Simulation summary

crystal; system; theory; E_HOMO − E_vac (atom side) [eV]; E_LUMO vs. vacuum level on the side with the atom [eV]
one Ru atom on free-standing monolayer 1T-PtSe2 with two Se vacancies, one in each face and as close as they can be; where it lands, in a periodic sheet of 46 atoms; r2SCAN+rVV10; -5.12; -4.68